EAM (force field) predicts that intermetallic FeCo2NiPd in P-1, no. 2 has a modulus of rigidity (Hill average) of 51.69 GPa, a Hill Young's modulus EH of 140.0 GPa, a maximum zone-centre phonon frequency ω_max of the modelled cell of 281.6 1/cm, a ΔE_mix vs. C2/m FeCo2Ni2 and C2/m FeCo2Pd2 of 15.01 meV per atom, a Hill-averaged Poisson ratio of 0.354 and an aggregate compressional wave velocity VP of 4.952 km/s.